Simulation summary

4H-SiC [P63mc], Cl on C's site next to interstitial N, in its lowest form at each charge; DFT-r2SCAN (remark: not checked against measurements); Ω_rel for q = -1 with EF at the valence-band maximum 17.8 Å³; relaxation volume for q = -1, EF at the CBM 17.5 Å³; gradient of formation energy against tensile biaxial strain, (001) plane, charge -1, p-type limit (EF at VBM) -551 meV/%; strain sensitivity of the defect formation energy under [100] uniaxial tensile stress, signed minimum over orientations (q = -1, Fermi level at VBM) -327 meV/%; max. dE_f/dε over orientations (uniaxial stress ∥ [100], tensile ε > 0, q = -1, EF = E_VBM) -8 meV/%
rhombohedral LaAlO3 [R-3c], Ca on La's site next to a vacancy of O, in its lowest form at each charge; DFT-HSE06 (remark: rough, as the host's stress is far from linear; the pair may not be bound; not checked against measurements); Ω_rel for q = -1 with EF at the valence-band maximum -3.1 Å³; relaxation volume for q = -1, EF at the CBM -1.6 Å³; gradient of formation energy against tensile biaxial strain, (001) plane, charge -1, p-type limit (EF at VBM) 75 meV/%; strain sensitivity of the defect formation energy under [100] uniaxial tensile stress, signed minimum over orientations (q = -1, Fermi level at VBM) -31 meV/%; max. dE_f/dε over orientations (uniaxial stress ∥ [100], tensile ε > 0, q = -1, EF = E_VBM) 40 meV/%